Q: What does r²SCAN on HSE06 geometries give for a complex of Sn incorporated on the Hf sublattice and C incorporated on the O sublattice in m-hafnia (charge -1, spin 1/2, on the O site with 4 Hf at a mean 2.20 Å, about C1 symmetry, nucleus: Hf with 6 O at 2.03 to 2.28 Å and 1 C at 2.24 Å, 2.24 Å from the atom with the most spin) (remark: this charge is never the stable one; the isotropic part lacks core polarization)?
A: The ¹⁷⁷Hf isotropic hyperfine parameter a_iso is 60.8 MHz and the ¹⁷⁷Hf dipolar HFC A_dip (A∥ = A_iso + 2A_dip) is 8.02 MHz.